{"compound": "free pair of neutral chromium and tin atoms", "system": "lowest-energy state found, zero impact parameter, as a function of c.m. collision energy", "method": "scalar-relativistic MP2", "remark": "not checked against measurements", "r_min at 1 eV [angstrom]": 2.064, "r_min at 3 eV [angstrom]": 1.909, "r_min at 10 eV [angstrom]": 1.660, "r_min at 30 eV [angstrom]": 1.407, "r_min at 100 eV [angstrom]": 1.114, "r_min at 300 eV [angstrom]": 0.847}
{"compound": "free pair of neutral titanium and ruthenium atoms", "system": "lowest-energy state found, zero impact parameter, as a function of c.m. collision energy", "method": "scalar-relativistic MP2", "remark": "not checked against measurements; far from CCSD(T), as second order isn't enough", "r_min at 30 eV [angstrom]": 1.182}
{"compound": "an isolated pair of neutral F and Bi atoms", "system": "lowest electronic state found, head-on collision, by centre-of-mass energy", "method": "scalar-relativistic PBE0", "remark": "not checked against measurements", "r_min at 300 eV [angstrom]": 0.750, "r_min at 1000 eV [angstrom]": 0.527, "r_min at 3000 eV [angstrom]": 0.3573}
{"compound": "free pair of neutral copper atoms", "system": "lowest-energy state found, zero impact parameter, as a function of c.m. collision energy", "method": "scalar-relativistic LDA", "remark": "not checked against measurements", "r_min at 1 eV [angstrom]": 1.621, "r_min at 3 eV [angstrom]": 1.545, "r_min at 10 eV [angstrom]": 1.395, "r_min at 30 eV [angstrom]": 1.205, "r_min at 100 eV [angstrom]": 0.972, "r_min at 300 eV [angstrom]": 0.758}